formula  space group  functional  result
hexagonal CLu₂Te  P6₃/mmc  DFT (r2SCAN)  magnetic moment 0.00 Bohr magnetons per atom
RbPF6  R-3  DFT (r2SCAN)  centroid of the occupied Rb p-projected density of states -6.15 eV; energy of the F p band bottom relative to the Rb p band top -0.18 eV